Calculated properties

Calculations on CdSiN₂ (space group Pna2₁) with r2SCAN yield a largest Pockels coefficient of 0.52 pm/V, a largest n3r of 6.17 pm/V and a largest n3r over the permittivity along the field of 0.59 pm/V.
With r2SCAN and r2SCAN+U, we obtain for LaCoSeO6 (space group P312) a largest Pockels coefficient of 0.93 pm/V, a largest n3r of 10.3 pm/V and a largest n3r over the permittivity along the field of 0.69 pm/V.